Within PBEsol, the (001) surface of Ge (P43212) (8.8 Å film, hydrogen-capped) is found to have an E$_{surf}$ with the bulk solid and H$_2$ molecules as reference states of 0.507 J/m².